Simulation summary

| crystal | space group | case | method | remark | mean long-wavelength refractive index |
|---|---|---|---|---|---|
| LaYAl2O6 | R32 | +3.6% uniaxial strain along [11-20] | r²SCAN+D3(BJ) | - | 2.037 |
| K3BaSe2I | P4/mmm | - | GGA-PBEsol | doubtful | 1.993 |